Simulation summary

InGaZnO4 in the amorphous phase, O atom (bonded to 1 In, 1 Ga and 1 Zn; 3.17 Å from the defect) at an O vacancy (charge 0; the missing O was bonded to 1 In and 3 Zn; nearest metals In at 1.6 Å, Zn at 1.8 Å, Zn at 2.2 Å, Zn at 2.6 Å and In at 3.2 Å); r2SCAN meta-GGA (remark: not checked against measurements; a learned potential made the glass; with the core hole its sign may differ); initial-state O 1s binding-energy shift (relative to its element's mean in the defect-free film): -0.59 eV; initial-state O 1s binding-energy shift (relative to the same atom without the defect): -0.01 eV